First-principles data

GaMo6Si in Pm-3
functional: r2SCAN meta-GGA
cell parameter a: 4.911 Å